{"compound": "Y₂Pt₂Te", "space_group": "P6̄m2", "method": "PET-OMat-S (machine-learned potential)", "heat of formation [eV per atom]": -1.19}
{"compound": "half-Heusler TiPtGe", "method": "LDA", "heat of formation [eV per atom]": -0.90}
{"compound": "CsAcF₄", "space_group": "P4/mmm", "method": "rSCAN", "heat of formation [eV per atom]": -4.02}
{"compound": "Nb₆C₂ON₃", "space_group": "Cm", "method": "PBEsol", "heat of formation [eV per atom]": -1.13}
{"compound": "Ag3NbS2Te2", "space_group": "C2", "method": "PBEsol", "heat of formation [eV per atom]": -0.21}
{"compound": "Sn5SiC6", "space_group": "Cm", "method": "r2SCAN", "heat of formation [eV per atom]": 0.83}
{"compound": "ordered PbGe₀.₅Si₀.₅", "space_group": "P3m1", "method": "LDA", "heat of formation [eV per atom]": 0.33}
{"compound": "In₃Ga₂AsSb₄", "space_group": "R3m", "method": "rSCAN", "remark": "doubtful: it includes the strain energy of another functional's geometry", "heat of formation [eV per atom]": -0.24}
{"compound": "LuHBr", "space_group": "R-3m", "method": "rVV10", "heat of formation [eV per atom]": -1.31}
{"compound": "Ag2PbSnS2Se2", "space_group": "C2", "method": "PET-MAD-S 1.6 (machine-learned potential)", "heat of formation [eV per atom]": -0.40}
{"compound": "Hg₄SSeTe₂", "space_group": "I4̄2m", "method": "PET-OMAD-S (machine-learned potential)", "heat of formation [eV per atom]": -0.15}
{"compound": "CaZnGe", "space_group": "P4/nmm", "method": "PET-MAD-S 1.6 (machine-learned potential)", "heat of formation [eV per atom]": -0.58}
{"compound": "Sc₅GaN₆", "space_group": "P2/m", "method": "LAK", "remark": "doubtful: it includes the strain energy of another functional's geometry", "heat of formation [eV per atom]": -1.75}
{"compound": "Be₂Si₂P₃Sb", "space_group": "C2", "method": "PET-OMAD-S (machine-learned potential)", "heat of formation [eV per atom]": -0.23}
{"compound": "Nb₂AlC", "space_group": "R3̄m", "method": "PBEsol", "heat of formation [eV per atom]": -0.49}
{"compound": "Lu₃ZrO", "space_group": "Pm3̄m", "method": "r2SCAN", "heat of formation [eV per atom]": -1.15}